TaWSe4 in P-6m2, neutral W vacancy, 24-atom cell, from the pure elements
functional: optB88-vdW
remark: doubtful: it includes the strain energy of another functional's geometry
ΔEf: 4.0 eV

WZ aluminum arsenide(10-10) slab, thickness t = 6.9 Å
functional: rev-vdW-DF2
E_vac − E_CBM: 3.9 eV
measured: AlAs (F-43m): electron affinity 3.5 eV (300 K)

NiSi in Pmmn
functional: DFT-PBEsol
electronic DOS in a window of about ±0.4 eV centered on the Fermi energy: 0.283 states/eV per atom

MgTa2O6 in P42/mnm, (001) surface, 9.3 Å film
functional: HSE06@PBE
ionization potential (IP): 8.9 eV

ε-molybdenum trioxide, freestanding sheet, 1 ML
functional: optB88-vdW
cleavage energy Ecl: 0.5 J m⁻²

Ge3Pd4Si in R3, no. 146
functional: revPBE
remark: doubtful: the average over energy may be far from the value at the Fermi level itself, and can even change the other way
electronic DOS in a window of about ±0.4 eV centered on the Fermi energy: 0.378 states/eV per atom

KNaLi6Pb2O8 in P1
functional: DFT-r2SCAN
atomic volume: 12 Å^3/atom

HfO8Si2Zr in I-4m2, no. 119, In_Si (site 2 of 2), substitution level 1/8
functional: MACE-MPA-0+D3(BJ) (machine-learned potential)
substitution energy: 7.2 eV

GeSn(11-20) slab in P3m1, no. 156, 8.6 Å film with H-terminated surfaces
functional: DFT-PBEsol
E_vac − E_CBM: 3.9 eV

ScYO3 in C2/m
functional: DFT-PBEsol
a-axis lattice constant: 12.06 Å
unit-cell edge length b: 3.280 Å
c-axis length: 6.991 Å

MoTaW, (100)-oriented film, thickness t ≈ 8 Å (ordered-cell indices), Ti substitution at the outermost Mo sites
functional: DFT-r2SCAN
electronic DOS in a window of about ±0.2 eV centered on the Fermi energy: 0.936 states/eV per atom

Si2TiZr(100) slab in P2_1/m, no. 11, thickness t = 5.1 Å
functional: DFT-PBEsol
mean distance to the closest neighbouring atom: 2.578 Å
slab thickness d between the centres of the outermost atoms: 3.634 Å
closest atom–atom distance: 2.550 Å

CFTS in Fmm2, no. 42
functional: DFT-PBEsol
a-axis lattice constant: 7.606 Å
unit-cell edge length b: 7.607 Å
c-axis length: 10.50 Å

CNY(010) slab in C2/m, no. 12, thickness t = 5.6 Å
functional: DFT-HSE06
E_vac − E_CBM: 1.9 eV

H2LiNO3 in P2_1/c, no. 14, freestanding sheet, 1 ML
functional: rev-vdW-DF2
me*: 3.10 m₀

rock-salt YSb in Fm-3m, (110) surface, 13.0 Å film
functional: rev-vdW-DF2
electronic DOS in a window of about ±0.2 eV centered on the Fermi energy: 0.262 states/eV per atom